Calculated properties

## a-InZnO (In:Zn = 5:1), O atom (neighbours In at 2.10 Å (which has 5 O), In at 2.12 Å (5 O), In at 2.18 Å (6 O), In at 2.54 Å (6 O)), defect-free, quenched sample 4, 1 eV broadening, energy scale calibrated to ZnO's measured peak
LAK with a full core hole on r²SCAN geometries results
remark: not checked against measurements; a learned potential made the glass
σ_peak (O K-edge absorption, 1st of 3 peaks): 1.10 Mb
O K-edge XAS peak cross-section (peak 2 of 3): 0.65 Mb
O K-edge XAS peak height (absolute cross section, 3rd of 3 peaks): 0.66 Mb

## NbSi2 in P6222, dissolved Cd, rich limits set by the pure elements or spontaneous vacancies, ignoring other compounds
optB86b-vdW on r²SCAN geometries results
remark: not checked against measurements
activation energy for interstitial diffusion at equilibrium under Nb-rich conditions, referenced to the most stable site: 5.02 eV
activation energy for interstitial diffusion at equilibrium under Si-rich conditions, referenced to the most stable site: 4.22 eV

## carborundum in F-43m, cubic, in uniaxial strain normal to (100), lateral lattice held
DFT (PBEsol) results
true stress at 18% elongation: 60.3 GPa
true stress at 21% elongation: 67.9 GPa
true stress at 24% elongation: 74.7 GPa
true stress at 27% elongation: 80.6 GPa
true stress at 30% elongation: 85.4 GPa

## a-InGaZnO (In:Ga:Zn = 1:3:6), O atom (bonded to 4 Zn; 3.22 Å from the defect) at an O vacancy (charge +2; the missing O was bonded to 1 Ga and 2 Zn; nearest metals Zn at 2.3 Å, Zn at 2.4 Å, Zn at 2.9 Å, Ga at 3.0 Å and Ga at 3.1 Å)
HSE06 on r²SCAN geometries results
remark: such values missed their lab check; a learned potential made the glass; includes a lasting rearrangement of the glass
C_Q(¹⁷O): 2.48 MHz

## OH on CO/Mo(321) at a precoverage of 9.0 CO/nm², 1.11 nm² cell
rev-vdW-DF2 results
remark: the layer has a lower arrangement that the search missed; the search may have missed a lower arrangement of the layer
nearest-neighbour O_ads–Mo_surf distance: 2.16 angstrom
d_O–H of the adsorbed species: 0.98 angstrom

## interstitial H near the a-La2O3/a-SiO2 interface, 4.0 Å into the amorphous La2O3 from interface 1, bonded to 1 La + 1 O at charge +1, bonded to 3 La at charge -1
r2SCAN meta-GGA results
remark: one site in one model; shallow levels aren't counted; includes a wider rearrangement of the stack
stable charge state at the a-La2O3 VBM: 1 e
thermodynamically stable charge state for E_F at the a-La2O3 CBM: -1 e

## reconstructed bare β-Si3N4(0001), one impact of a neutral 25 eV Ne atom, incident along the normal, on a line that passes 1.78 Å from N 0.8 Å below the top and 0.46 Å from Si 1.9 Å below the top, slab at 0 K
r²SCAN molecular dynamics results
remark: not checked against measurements; one trajectory, not a mean
kinetic energy of the reflected neon atom: 5.62 eV
retained energy fraction of reflected Ne: 22.5 %
Ne reflection angle (from the surface normal): 26 deg
Ne scattering angle on reflection (0 = undeflected): 154 deg

## O DB with two Hf back bonds near the amorphous HfO2/monolayer WS2 interface, 1.2 Å into the amorphous HfO2 from interface 2
TASK results
remark: one site in one model; shallow levels aren't counted
stable net charge for a Fermi energy anywhere between the band edges of the WS2 monolayer: -1 e

## Mo3Al in Pm-3n, cubic, suspended (100)-oriented film, 1.18 nm in thickness,, 9 atomic layers, both faces Al/Mo-terminated
PBEsol + non-self-consistent spin-orbit coupling on rescaled r²SCAN geometries results
electronic density of states at the Fermi energy, N(E_F): 0.747 states/(eV atom)

## hafnium zirconate in Pc, monoclinic, complex of La replacing Zr and La replacing Zr, polar orthorhombic phase, Hf and Zr in alternate (001) planes, charge -1, spin 1/2, about C1 symmetry, nucleus: La with 8 O at 2.30 to 2.85 Å, part of the defect, 2.3 Å from the atom with the most spin
PBEsol on HSE06 geometries results
remark: this charge is never the stable one
spin density integrated over the atom's Voronoi cell: 0.037 electrons

## Ge(110) surface covered with adsorbed chlorine, reaction GeCl2(g) + Cl* → GeCl3* (insertion in a surface bond) at a surface Ge atom, 1.36 nm² cell
ωB97M-V//r²SCAN+rVV10 results
remark: not checked against measurements; includes the strain of a crowded layer
adsorption energy before reaction (negative if bound): -0.46 eV
ΔE_rxn from the separated reactants to the product: 0.65 eV

## (2×1) Si0.5Ge0.5(100) with one fluorine atom chemisorbed on each atom of the surface dimers, etch step (*Si)SiF3 + *Ge-F → *Si-*Ge + SiF4(g), where the two that stay were already bonded before the step (SiF4 leaving, with a neighbour's F; once the site has reacted with 2 F2), at the Si that starts bonded to F at 1.56, F at 1.58, F at 1.60 and Si at 2.33 Å, whose 2.33 Å bond breaks, 1.22 nm² cell
HSE06-D3(BJ)//r²SCAN+rVV10 results
remark: r2SCAN+rVV10 missed its lab check on barriers; may include the relief of strain in an etched pit; one random arrangement of the alloy
ΔE‡_rev (adsorbed products → TS): 1.00 eV

## bare m-ZrO2(001) surface, ordered monolayer of the sulfonic acid C8H18O3S (R-SO3H → RSO3* + H*, R = octyl, H* on a surface anion)
BEEF-vdW on rev-vdW-DF2 geometries results
remark: not checked against measurements; the surface may rebuild to a lower form; a small difference, which magnifies errors; at one density or more, includes a rearrangement of the surface
ΔE per added molecule (2.48 → 3.73 molecules/nm², ΔE < 0 favorable): -2.2 eV

## zirconium(III) nitride in Fm-3m, cubic, Sb diffusion via vacancies, on Zr's site, paired with a vacancy of Zr
r2SCAN meta-GGA results
remark: not checked against measurements
E_b(solute–vacancy), with E_b > 0 for attraction: 0.31 eV

## amorphous MgSiO3, reaction Si-O + H2 → Si-H + H-O of one molecule with one Si-O bond, at one 1.62 Å bond picked for a low product, with the attacked Si bonded to 4 O, and the leaving O to 1 Si and 2 Mg at angles of 91° and 170° to the bond, in the product
r²SCAN+rVV10 results
remark: a learned potential made the glass; other bonds change too
QTAIM charge of the attacked Si center: 3.11 e
Bader charge of the leaving oxygen: -1.43 e
Bader charge on the attacking H atom of the molecule: -0.75 e
net Bader charge on the transferring H: 0.61 e

## amorphous In2O3, O atom (bonded to 3 In; 3.13 Å from the defect) at an O vacancy (charge +2; the missing O was bonded to 3 In; nearest metals In at 2.1 Å, In at 2.2 Å, In at 2.4 Å, In at 2.8 Å and In at 3.3 Å)
HSE06 on r²SCAN geometries results
remark: such values missed their lab check; a learned potential made the glass
C_Q(¹⁷O): 6.95 MHz

## complex of hydrogen with silicon-site boron close to where HfO2 meets (001)-oriented Si, 3.1 Å into the Si from interface 1, the upper (001) face of Si against HfO2
HISS results
remark: one site in one model; the passivant doesn't stay bonded at the defect; its depth differs with its charge; not checked against measurements
energy of passivation with H2 molecules as the source or sink of atoms (E_F midway between the Si VBM and CBM, negative if exothermic): 0.01 eV

## Ag at the (10-13)[1-210] symmetric tilt grain boundary in hcp Ru, one solute atom per 0.67 nm²
RPBE results
remark: only its sign in r2SCAN was checked against measurements
Rice-Wang ΔW_sep per solute, most favorable free-surface site on either side of the fracture (< 0 embrittling): -1.74 eV

## diamond cubic elemental silicon in Fd-3m, cubic, Mg at an interstitial site, charge +1, spin 1/2, about Td symmetry, nucleus: Si with 4 Si at 2.34 to 2.35 Å, 4.84 Å from the atom with the most spin, mean of 4 alike
DD-PBE0 on HSE06 geometries results
remark: probably depends on the cell's size; sensitive to the k-mesh; the isotropic part lacks core polarization
²⁹Si a_iso: -59.1 MHz
anisotropic part b of the silicon-29 hyperfine interaction (where A∥ = a + 2b): -2.12 MHz

## a-InGaZnO (In:Ga:Zn = 5:1:6), In atom (bonded to 5 O at 2.05 to 2.40 Å), defect-free, quenched sample 7
r2SCAN meta-GGA results
remark: such values missed their lab check, which had only other elements; a learned potential made the glass
C_Q(¹¹⁵In): -174 MHz
quadrupolar asymmetry parameter η_Q: 0.40

## a-InGaZnO (In:Ga:Zn = 2:1:1), O atom (neighbours In at 2.05 Å (which has 5 O), In at 2.09 Å (6 O), In at 2.19 Å (6 O); 2.94 Å from the defect) at an O vacancy (charge 0; the missing O was bonded to 1 In, 2 Ga and 1 Zn; nearest metals Ga at 1.6 Å, Ga at 1.6 Å, In at 2.2 Å, Zn at 2.4 Å and In at 3.7 Å)
HSE06 on r²SCAN geometries results
remark: such values missed their lab check; a learned potential made the glass
C_Q(¹⁷O): 3.81 MHz
quadrupolar asymmetry parameter η_Q: 0.78

## aqueous cleavage of the Si-O bond of Si(OH)2-O in the ring Si(OH)2O(SiH2O)4 (a cluster model of SiO2) by two HF, 3 further explicit waters, etchant at 1 mol/L, its parts already together, associative path
ωB97M-V/C-PCM//B3LYP-D4 results
remark: this method missed its lab check; the change with temperature is unreliable
log10 of the per-bond transition state theory rate in s⁻¹ at 80 °C with 1 M preformed etchant complex: 2.2

## interstitial O in amorphous Ga-Zn-O with an Ga/Zn atomic ratio of 1/1, at a site where it rests at charge 0 as a peroxide ion, with O bonded to Zn at 1.96 Å, Zn at 2.07 Å, and O bonded to Zn at 2.03 Å, Zn at 2.16 Å, Zn at 2.19 Å, Zn at 2.42 Å
HISS results
remark: a learned potential made the glass; not checked against measurements, and a related check on crystals missed; a single hole may be bound too weakly; one site in one model; may include the glass's own relaxation; a lower form of another sort isn't counted
effective electron correlation energy (U): -1.22 eV

## zinc-blende GaSb in F-43m, interstitial K
r²SCAN+rVV10 results
QTAIM charge of the K atom with the defect in the +1 charge state: 0.62 e

## gas-phase protolysis Sc(Me-amd)Cp2 + HCl → ScCp2Cl + HMe-amd, HMe-amd: N,N'-dimethylacetamidine, Me-amd: N,N'-dimethylacetamidinate
r²SCAN-D4//ωB97X-D3(BJ) results
remark: the same calculation in ωB97M-V missed its lab check on activation energies
298 K enthalpy of the transition structure for elementary step 2 of 2 on the singlet PES relative to infinitely separated reactants: -16.9 kJ/mol

## iridium in Fm-3m, cubic, cleavage fracture on a (111) plane decorated with Se_Ir substitutional defects, 3.91 Se per nm² or 1 per 4 primitive cells of the plane, neutral cell, cut between atomic planes 2.22 Å apart
r²SCAN+rVV10 on r²SCAN geometries results
remark: not checked against measurements
change in unrelaxed cleavage energy per Se atom with respect to the pristine crystal: -1.85 eV
ideal cleavage strength (rigid separation, estimated at the opening where the r2SCAN stress peaks): 34.4 GPa
relative change in cohesive strength vs. the pure crystal (estimated at the r2SCAN peak-stress separation): -23.7 %

## gaseous ReMe4, name: tetramethylrhenium
G0W0@ωB97X-D3(BJ)//ωB97X-D3(BJ) results
remark: not checked against measurements
IE of occupied level 1, numbered from the top with degenerate levels merged: 6.1 eV
IE of occupied level 2, numbered from the top with degenerate levels merged: 6.7 eV
IE of occupied level 3, numbered from the top with degenerate levels merged: 7.4 eV
IE of occupied level 4, numbered from the top with degenerate levels merged: 10.2 eV
IE of occupied level 5, numbered from the top with degenerate levels merged: 10.5 eV
IE of occupied level 6, numbered from the top with degenerate levels merged: 10.6 eV

## reaction Ni(tmeda)* → Ni* + tmeda* on Al-terminated Ni2Al3(10-11), tmeda: tetramethylethylenediamine
r²SCAN+rVV10//rev-vdW-DF2 results
remark: this method puts whole depositions too far uphill
Δ_rE for separately adsorbed species: 0.38 eV

## bare InP(110), reaction Si2Cl6 → SiCl3* + SiCl3* (dissociative adsorption; SiCl3 = trichlorosilyl), 1.47 nm² cell
RPBE//r²SCAN+rVV10 results
remark: not checked against measurements
ΔE_rxn from the separated reactants to the product: -0.04 eV

## pristine NiSi(010) in the Pnma setting with b as the smallest lattice parameter, N atom (bonded to 2 C and Zr) of intact adsorbed ZrCp(NMe2)3, coverage 0.44 per nm²
PBEsol ΔSCF on r²SCAN+rVV10 geometries results
remark: not checked against measurements; the thin slab distorts; the surface is metastable, as it has a lower form; partly dissociated, with a bond stretched by over 18%
core-level N 1s binding-energy shift (relative to N bonded to 2 C and Zr in gaseous ZrCp(NMe2)3, a mean over 3 such atoms, after adding the adsorbate-free surface's work function): -0.06 eV

## wurtzite aluminium nitride, complex of Y replacing Al and Mg replacing Al, charge +1, spin 1, about C1 symmetry, nucleus: Al with 4 N at 1.86 to 1.94 Å, 4.69 Å from the atom with the most spin
r²SCAN on HSE06 geometries results
remark: the isotropic part lacks core polarization
isotropic ²⁷Al HFCC: -12.0 MHz
axial part b of the aluminum-27 hyperfine interaction (A∥ = A_iso + 2b): 0.76 MHz

## In-substituted polar orthorhombic HfO2 with In on 6.25% of cation sites and 1.56% of the O sites vacant to compensate it, (111) film at 0% biaxial strain, one quasi-random Hf30In2O63 cell, lowest unconstrained path found for polarization reversal in 32 formula units
r²SCAN+rVV10 results
remark: not checked against measurements
polarization switching barrier: 56.7 meV per formula unit